Calculated properties

| Crystal | Method | Mean coordination number ⟨r⟩ | Energy of formation [eV/atom] |
|---|---|---|---|
| Se55Te23Sb17Ge5 glass | r2SCAN+rVV10 | 2.350 | -0.055 |